Task: estimate the DFT-PBE result for the (010) surface of CoNiGeSi (Pmn21) (10.7 Å film).
Answer: mean NN distance 2.325 Å, z_max − z_min of the slab's atomic positions 9.902 Å and shortest interatomic distance d_min 2.276 Å

Task: estimate the DFT-PBEsol result for a (010)-oriented NiSi surface (Pmmn) (slab thickness = 11.4 Å).
Answer: mean NN distance 2.313 Å, z_max − z_min of the slab's atomic positions 9.773 Å and shortest interatomic distance d_min 2.258 Å

Q: What does DFT-PBEsol give for a (11-20) film of LiGaS2 (about 8 Å thick, orientation given in the ordered crystal's axes, with oxygen in place of the outermost sulfur)?
A: The mean NN distance is 2.002 Å, the vertical height h between the lowest and highest atoms is 5.440 Å and the nearest-neighbour distance from a substitution site to the rest of the slab is 1.726 Å.

Task: estimate the DFT-PBE result for a (110)-oriented NiCuAl surface (F-43m) (slab thickness = 9.9 Å).
Answer: mean NN distance 2.376 Å, z_max − z_min of the slab's atomic positions 8.091 Å and shortest interatomic distance d_min 2.344 Å

Q: What does DFT (r2SCAN) give for a (11-20)-oriented WN2 surface (P-6m2) (slab thickness = 4.3 Å)?
A: The mean NN distance is 1.552 Å, the z_max − z_min of the slab's atomic positions is 2.820 Å and the shortest interatomic distance d_min is 1.327 Å.

Task: estimate the DFT-PBEsol result for a (001)-oriented MgAg2 surface (Cmcm) (slab thickness = 11.9 Å).
Answer: mean NN distance 2.828 Å, z_max − z_min of the slab's atomic positions 9.817 Å and shortest interatomic distance d_min 2.813 Å

Task: estimate the DFT (r2SCAN) result for a (110)-oriented zircon-type YPO4 surface (slab thickness = 12.2 Å).
Answer: mean NN distance 1.667 Å, z_max − z_min of the slab's atomic positions 11.55 Å and shortest interatomic distance d_min 1.529 Å

Task: estimate the DFT (r2SCAN) result for the (001) surface of rock-salt InN (Fm-3m) (7.0 Å film).
Answer: mean NN distance 2.314 Å, z_max − z_min of the slab's atomic positions 4.635 Å and shortest interatomic distance d_min 2.310 Å

Q: What does DFT-PBE give for the (110) surface of rock-salt YN (Fm-3m) (3.5 Å film)?
A: The mean NN distance is 2.160 Å, the z_max − z_min of the slab's atomic positions is 1.437 Å and the shortest interatomic distance d_min is 2.160 Å.

Q: What does DFT-PBEsol give for a (100)-oriented Rh2Sn surface (Pnma) (slab thickness = 11.0 Å)?
A: The mean NN distance is 2.610 Å, the z_max − z_min of the slab's atomic positions is 10.01 Å and the shortest interatomic distance d_min is 2.553 Å.

Q: What does DFT-PBE give for a (10-10)-oriented PbSnS2 surface (R-3m) (slab thickness = 3.6 Å)?
A: The mean NN distance is 2.609 Å, the z_max − z_min of the slab's atomic positions is 4.230 Å and the shortest interatomic distance d_min is 2.474 Å.

Task: estimate the DFT-PBEsol result for a (10-10)-oriented CoAl surface (R-3m) (slab thickness = 3.9 Å).
Answer: mean NN distance 2.348 Å, z_max − z_min of the slab's atomic positions 2.700 Å and shortest interatomic distance d_min 2.319 Å